DFT results

HSE06 ΔSCF on r2SCAN geometries run on amorphous In-Zn oxide (In:Zn = 1:3), O atom (neighbours Zn at 1.88 Å (which has 4 O), Zn at 1.95 Å (4 O), Zn at 1.96 Å (4 O)), defect-free, quenched sample 5 (remark: not checked against measurements; a learned potential made the glass) finished: XPS chemical shift ΔEb of the O 1s level relative to its mean in the defect-free film = -0.26 eV
r2SCAN ΔSCF on r2SCAN+rVV10 geometries run on hydroxylated m-HfO2(-111) termination (per nm²: 2.3 terminal OH, 2.3 μ-OH, 2.3 H2O), C atom (bonded to O and 2 C; one of 2 alike) of intact adsorbed acetylacetone (enol), adsorbed at a surface density of 0.76 × 10¹⁴ per cm² (remark: its lab check passed, but had no case like this; at best metastable, as a reacted form is lower; less sure, as electrons probably drifted into a level that the hole pulls down) finished: C 1s core-level binding energy (CLBE, from the surface's pre-adsorption vacuum level, aligned to one measured peak) = 292.78 eV
DD-r2SCAN run on monoclinic ZrO2 (No. 14), substitutional Y impurity at the Zr site (Y_Zr), N↑ − N↓ equivalent to 2 μB at q = +1 and 1 μB at q = 0, higher-lying local minimum at q = +1 (remark: the same atoms are lower as another defect; the host also self-traps holes; such values missed their lab check) finished: vertical photoionisation energy for hole release from charge state +1 = 1.96 eV
r2SCAN+rVV10//rev-vdW-DF2 run on SiH3I adsorbed on the Co/Si termination of CoSi2(110) (remark: the same calculation in rev-vdW-DF2 missed its lab check on binding energies) finished: adsorption Gibbs free energy ΔG_ads(T, p) at T = 200 °C and p = 10 Pa, harmonic approximation = -0.48 eV, adsorption Gibbs free energy ΔG_ads(T, p) at T = 300 °C and p = 10 Pa, harmonic approximation = -0.23 eV, adsorption Gibbs free energy ΔG_ads(T, p) at T = 400 °C and p = 10 Pa, harmonic approximation = 0.02 eV
r²SCAN run on gallium zinc oxide (amorphous, 1 Ga per 1 Zn), O atom (bonded to 2 Ga and 1 Zn; 3.64 Å from the defect) at an O vacancy (charge 0; the missing O was bonded to 2 Ga and 1 Zn; nearest metals Ga at 1.5 Å, Ga at 1.6 Å, Zn at 2.3 Å, Zn at 3.3 Å and Ga at 3.6 Å) (remark: such values missed their lab check; a learned potential made the glass) finished: ¹⁷O quadrupolar coupling constant C_Q = -4.83 MHz, asymmetry parameter η of the electric field gradient tensor = 0.57
GGA-PBEsol run on Cl substituting for Mo at the coincidence interface of tetragonal MoSi2(110) with Ru(0001), one solute atom per 1.24 nm², matched at 7:19 surface cells, rotated by 4.2°, Ru strained by 1.6% and 1.3% (remark: the same calculation in r2SCAN missed its lab check; an idealized interface, with no sites tried inside the Ru; the conductor would break within itself first) finished: solute-induced change in the work of separation per solute atom in the Rice-Wang model, solute on the MoSi2 side after fracture (negative = embrittling) = -3.25 eV
r2SCAN+rVV10 run on non-crystalline La2Si2O7, one N2 molecule, at the bottleneck of one simulation cell, centered 1.74 Å from the nearest atom of the unperturbed glass, shortest guest–host contact N···O 2.43 Å (remark: not checked against measurements; a learned potential made the glass; bonds of the glass change; what the saddle joins is unconfirmed; a lower path may be missing; the top is approximate, as no saddle converged) finished: percolation barrier for permeation through the glass, measured from the free gas = 2.43 eV, migration energy Em (deepest site to the peak of the lowest-barrier path across the glass) = 2.67 eV, ZPE correction to the permeation barrier = 0.07 eV
rev-vdW-DF2 run on HCOOH(a) → CHOH(a) + O(a) on Ru(0001) precovered with 0.6 p-cymene/nm², 1.59 nm² cell, cymene: p-cymene (remark: this method missed its lab check on clean surfaces' barriers) finished: forward activation barrier from the adsorbed reactant = 0.50 eV